Simulation summary

formula & space group & case & method & remark & result \\
\hline
rhombohedral MgCaSbI & R-3m, no. 166 & nanosheet, 1 layer & rVV10 & - & ionization potential 5.24 eV \\
tetragonal TcKRb2O4 & I-4, no. 82 & - & WC & - & calculated smallest direct gap 1.063 eV \\
monoclinic Y3Ca3P3TeS2 & Cm, no. 8 & - & r2SCAN & - & volume 24.7 Å³ per atom \\
tetragonal Pt4Rh4V & I4/mmm, no. 139 & - & HISS & - & density of states within about 0.2 eV of the Fermi level 0.512 states/eV per atom \\
tetragonal PdBaGeSi2(100) & I4mm, no. 107 & 4.4 Å film & r2SCAN & - & surface energy 0.80 J/m² \\
tetragonal GaMo2W & P4_2/mmc, no. 131 & - & PBEsol & - & energy of formation -0.13 eV per atom \\
tetragonal Al5RuTi & P4/mmm, no. 123 & Hf at the Ti position, 1 in 4 & r2SCAN-L & doubtful: it includes the strain energy of another functional's geometry & substitution energy -0.08 eV \\
tetragonal VFr2OF5 & I4mm, no. 107 & N at the O position, 1 in 4 & GAM & doubtful: the run may have ended in a false, metastable or unconverged electronic or spin state & largest spin moment on one atom 0.734 μB \\
Sn4Au3 & - & slab cut parallel to the (100) plane, about 8 Å thick (on the ordered crystal's own axes), with Bi for the outermost Sn & MVS & - & work function 4.20 eV \\
KAt & Fm-3m & (001) surface, 14.4 Å film & HSE06 & - & calculated band gap 4.01 eV \\
Hf3S2SeTe3 & - & neutral Se-on-Te antisite in a sheet, 36-atom cell, from the pure elements & LDA & doubtful: it includes the strain energy of another functional's geometry & defect formation energy -0.71 eV \\
orthorhombic InMn2CrN & Cmmm, no. 65 & neutral antisite Mn on the N sublattice, 30-atom cell, from the pure elements & PBEsol & doubtful & defect formation energy 5.62 eV \\